{"formula": "cubic BaSrTiRuO6", "sg": "F-43m, cubic", "xc": "SevenNet-0 (machine-learned potential)", "remark": "doubtful: the cell and its end members may not have kept one structure", "energy of mixing ΔE_mix (reference states: Sr2TiRuO6 and Ba2TiRuO6, both in space group Fm-3m) [meV atom⁻¹]": 6.617}